Calculated properties

DFT (PBEsol) predicts that AgMgRbTe2 [I-4m2] has a c33 of 36.08 GPa, a c44 of 8.02 GPa, a ν_H of 0.299, a v_L (polycrystal) of 2.724 km/s, a v_t (polycrystal) of 1.459 km/s and a Debye temperature from elastic constants of 154.8 K.
DFT (PBEsol) predicts that WPtRu [P4/nmm] has a c33 of 506.5 GPa, a c44 of 113.5 GPa, a direction-averaged ω_p of 5.498 eV, an in-plane Drude plasma frequency of 6.395 eV, an orientationally averaged ρλ figure of merit of 9.401 10⁻¹⁶ Ω m² and an in-plane ρλ product of 6.913 10⁻¹⁶ Ω m².
DFT (PBEsol) predicts that ZrVCN [P4/nmm] has a c33 of 403.8 GPa, a c44 of 130.3 GPa, a ν_H of 0.246, a v_L (polycrystal) of 8.512 km/s, a v_t (polycrystal) of 4.941 km/s and a Debye temperature from elastic constants of 743.8 K.
DFT (PBEsol) predicts that ZnLaLuSiO6 [R3] has a c33 of 282.8 GPa, a c44 of 60.10 GPa, a ν_H of 0.310, a v_L (polycrystal) of 5.875 km/s, a v_t (polycrystal) of 3.085 km/s and a Debye temperature from elastic constants of 464.7 K.
DFT (LDA) gives TlCaO6Br [P312] a c33 of 106.8 GPa, a c44 of 35.74 GPa, a ν_H of 0.325, a v_L (polycrystal) of 5.015 km/s, a v_t (polycrystal) of 2.556 km/s and a Debye temperature from elastic constants of 360.8 K.
BEEF-vdW predicts that LiSr2AgSb2 [P-6m2] has a c33 of 45.89 GPa, a c44 of 23.38 GPa, a ν_H of 0.207, a v_L (polycrystal) of 3.707 km/s, a v_t (polycrystal) of 2.254 km/s and a Debye temperature from elastic constants of 240.5 K.
DFT (PBEsol) predicts that SrYGa4 [I-4m2] has a c33 of 148.8 GPa, a c44 of 45.47 GPa, a ν_H of 0.244, a v_L (polycrystal) of 4.546 km/s, a v_t (polycrystal) of 2.646 km/s and a Debye temperature from elastic constants of 311.2 K.
DFT (LDA) predicts that PbSnHg2As4 [I-42m] has a c33 of 74.39 GPa, a c44 of 28.92 GPa, a ν_H of 0.341, a v_L (polycrystal) of 3.332 km/s, a v_t (polycrystal) of 1.638 km/s and a Debye temperature from elastic constants of 180.4 K.
DFT (PBEsol) gives TaCuGeSi [P4/nmm] a c33 of 261.1 GPa, a c44 of 97.46 GPa, a ν_H of 0.270, a v_L (polycrystal) of 5.448 km/s, a v_t (polycrystal) of 3.061 km/s and a Debye temperature from elastic constants of 417.8 K.
DFT (PBEsol) predicts that Ir3W2Nb [P4/mmm] has a c33 of 567.1 GPa, a c44 of 205.8 GPa, a direction-averaged ω_p of 7.170 eV, an in-plane Drude plasma frequency of 7.767 eV, an orientationally averaged ρλ figure of merit of 7.300 10⁻¹⁶ Ω m² and an in-plane ρλ product of 6.072 10⁻¹⁶ Ω m².
DFT (PBEsol) gives NbNi5 [P-62m] a c33 of 397.8 GPa, a c44 of 76.00 GPa, a ν_H of 0.342, a v_L (polycrystal) of 6.045 km/s, a v_t (polycrystal) of 2.960 km/s and a Debye temperature from elastic constants of 439.8 K.
DFT (PBEsol) gives Ag2Sc3 [P-3m1] a c33 of 128.6 GPa, a c44 of 30.71 GPa, a direction-averaged ω_p of 2.926 eV, an in-plane Drude plasma frequency of 2.896 eV, a c-axis Drude plasma frequency of 2.987 eV and an orientationally averaged ρλ figure of merit of 14.58 10⁻¹⁶ Ω m².
DFT (PBEsol) predicts that CaAuAgGe2 [I-4m2] has a c33 of 141.4 GPa, a c44 of 30.99 GPa, a ν_H of 0.343, a v_L (polycrystal) of 3.839 km/s, a v_t (polycrystal) of 1.878 km/s and a Debye temperature from elastic constants of 231.7 K.
HSE12s predicts that Z-phase CrTaN has a c33 of 566.4 GPa, a c44 of 162.1 GPa, a ν_H of 0.235, a v_L (polycrystal) of 7.086 km/s, a v_t (polycrystal) of 4.169 km/s and a Debye temperature from elastic constants of 622.0 K.
DFT (PBEsol) gives Zr2Ge [I4/mcm] a c33 of 243.5 GPa, a c44 of 110.2 GPa, a ν_H of 0.218, a v_L (polycrystal) of 5.862 km/s, a v_t (polycrystal) of 3.520 km/s and a Debye temperature from elastic constants of 431.2 K.
DFT (PBEsol) predicts that PbZnAs2 [R3m] has a c33 of 95.58 GPa, a c44 of 16.97 GPa, a ν_H of 0.314, a v_L (polycrystal) of 3.525 km/s, a v_t (polycrystal) of 1.835 km/s and a Debye temperature from elastic constants of 206.0 K.
DFT (PBEsol) predicts that Ca4Ag [I4/m] has a c33 of 47.81 GPa, a c44 of 12.10 GPa, a ν_H of 0.358, a v_L (polycrystal) of 3.489 km/s, a v_t (polycrystal) of 1.639 km/s and a Debye temperature from elastic constants of 169.8 K.